Simulation summary

dissociation step *CH3NC(CH3)(O)NCH3 → *CH3NC(CH3)O + *CH3N on the (111) facet of Ir; optB88-vdW//rev-vdW-DF2 (remark: the same calculation in rev-vdW-DF2 missed its lab check); barrier height from the adsorbed reactant to the transition state 0.31 eV
gaseous Mo(EtCp)2, name: bis(ethylcyclopentadienyl)molybdenum; ωB97X-D3(BJ); ZPE correction 7.694 eV
the gas-phase dissociative ionization e⁻ + HCOOH → O2CH + H⁺ + 2 e⁻, parent molecule: formic acid; ωB97M-V//ωB97X-D3(BJ); 0 K thermochemical threshold energy 18.21 eV
Σ = 5 (210)/[001] symmetric tilt grain boundary of FCC Ag; r2SCAN (remark: this method missed its lab check); GB energy 0.581 J m-2; V_exc per unit area 0.32 Å